Computed values

Calculations on a (312) slab of AlInAg$_{2}$Se$_{4}$ [I$\bar{4}$] with r2SCAN+rVV10 (remark: perhaps lowered by a distortion) yield a surface energy σ of 0.60 J m-2.

With an estimate of Ce³⁺'s light (r2SCAN+U ΔSCF and a learned potential's force constants), we obtain for LaTl$_{2}$Cl$_{5}$ [Pnma] a predicted Stokes shift ΔS of the Ce³⁺ activator of 0.12 eV and a predicted full width at half maximum of each of the two Ce³⁺ emission sub-bands at 300 K of 132 meV.

With r²SCAN, we obtain for Ag2GaAlO4 [P-3m1] (temperature: 300, carriers: holes, doping: 19) a longitudinal (P-wave) modulus fed into AMSET of 240 GPa.

With r2SCAN+rVV10, we obtain for Pd$_{2}$NiTe$_{2}$ [P6$_{3}$/mmc] a crystal density of 8.21 g/cm3, an energy relative to competing phases of 295 meV per atom, an atomization energy per atom of 3.78 eV/atom and a DOS(E$_{F}$) of 0.55 per eV per atom.

Calculations on Zn$_{2}$CaF$_{6}$ [Pbcn] with r²SCAN yield a K$_{0}$ of 88 GPa.

Calculations on Ca2ZrO4 [Pbam] with r²SCAN yield a V/N of 13.2 Å³/atom.

With the study of a defect (r2SCAN, against HSE06's band edges), we obtain for Cl in an interstitial position (Cl$_{i}$) in Y$_{3}$LaO$_{6}$ [Ia$\bar{3}$] an E$_{form}$ (mid-gap Fermi level, growth conditions favoring the defect) of 3.08 eV and an interstitial formation energy at mid-gap (elemental reference) of 1.20 eV.

With r²SCAN, we obtain for Hf4Ru5In [R-3m] a crystal density of 13.27 g/cm3, an energy relative to competing phases of -1 meV per atom, an atomization energy per atom of 6.69 eV/atom and a DOS(E$_{F}$) of 0.36 per eV per atom.